Simulation summary

With the study of a defect (r²SCAN, against HSE06's band edges), we obtain for Ge substituting for As (Ge_{As}) in monoclinic Cs3Ta2As4O12Cl in C2/m a formation energy of the dopant with the Fermi level at midgap of 1.15 eV.
Calculations on Mg on Sc's site in ScRhO3 in P21/c with the study of a defect (r²SCAN, against HSE06's band edges, with one trapped carrier's self-interaction removed) yield a formation energy of the dopant with the Fermi level at midgap of -0.54 eV.
Calculations on Be substituting for B (Be_{B}) in rhombohedral YIn(BO3)2 in R-3 with the study of a defect (r²SCAN, against HSE06's band edges, with one trapped carrier's self-interaction removed) yield a formation energy of the dopant with the Fermi level at midgap of 0.77 eV.
Calculations on Li substituting for Zn (Li_{Zn}) in monoclinic K3NaZn12O14 in Pm with the study of a defect (r²SCAN+rVV10, against HSE06's band edges, with one trapped carrier's self-interaction removed) yield a formation energy of the dopant with the Fermi level at midgap of -0.07 eV.
Calculations on B substituting for C (B_{C}) in rhombohedral scandium(III) carbonate (Sc2(CO3)3) in R-3c with the study of a defect (r²SCAN, against HSE06's band edges, with one trapped carrier's self-interaction removed) yield a formation energy of the dopant with the Fermi level at midgap of 0.29 eV.
Calculations on B substituting for Si (B_{Si}) in orthorhombic silicon(IV) sulfide (SiS2) in Ibam with the study of a defect (r²SCAN+rVV10, against HSE06's band edges, with one trapped carrier's self-interaction removed) yield a formation energy of the dopant with the Fermi level at midgap of 0.62 eV.
Calculations on As substituting for Se (As_{Se}) in cubic stannic selenite (Sn(SeO3)2) in Pa-3 with the study of a defect (r²SCAN+rVV10, against HSE06's band edges, with one trapped carrier's self-interaction removed) yield a formation energy of the dopant with the Fermi level at midgap of 0.86 eV.
Calculations on Be substituting for Al (Be_{Al}) in triclinic Na2Ag2GaAl3O8 in P1 with the study of a defect (r²SCAN, against HSE06's band edges, with one trapped carrier's self-interaction removed) yield a formation energy of the dopant with the Fermi level at midgap of 1.49 eV.
With the study of a defect (r²SCAN, against HSE06's band edges, with one trapped carrier's self-interaction removed), we obtain for Li substituting for Zn (Li_{Zn}) in orthorhombic K2MgZn5O7 in Pmn21 a formation energy of the dopant with the Fermi level at midgap of 0.06 eV.
With the study of a defect (r²SCAN, against HSE06's band edges, with one trapped carrier's self-interaction removed), we obtain for Ca substituting for La (Ca_{La}) in cubic SrLa2O4 in Fd-3m a formation energy of the dopant with the Fermi level at midgap of -0.14 eV.
Calculations on Li on Zn's site in CdZn3O4 in Pmn21 with the study of a defect (r²SCAN+rVV10, against HSE06's band edges, with one trapped carrier's self-interaction removed) yield a formation energy of the dopant with the Fermi level at midgap of 1.03 eV.
With the study of a defect (r²SCAN+rVV10, against HSE06's band edges), we obtain for Li substituting for Zn (Li_{Zn}) in tetragonal Zn2SbI in I-42d a formation energy of the dopant with the Fermi level at midgap of 0.91 eV.
Calculations on Be substituting for Al (Be_{Al}) in tetragonal ZnAlON in P42/m with the study of a defect (r²SCAN, against HSE06's band edges, with one trapped carrier's self-interaction removed) yield a formation energy of the dopant with the Fermi level at midgap of 2.12 eV.
With the study of a defect (r²SCAN+rVV10, against HSE06's band edges, with one trapped carrier's self-interaction removed), we obtain for Zn on In's site in InOCl in Pmmn a formation energy of the dopant with the Fermi level at midgap of 1.51 eV.
Calculations on B substituting for Si (B_{Si}) in orthorhombic RaGeSi5N8 in Pmn21 with the study of a defect (r²SCAN, against HSE06's band edges) yield a formation energy of the dopant with the Fermi level at midgap of 0.49 eV.
Calculations on Pb substituting for Bi (Pb_{Bi}) in alpha-Bi2O2(SeO3) with the study of a defect (r²SCAN+rVV10, against HSE06's band edges) yield a formation energy of the dopant with the Fermi level at midgap of 0.13 eV.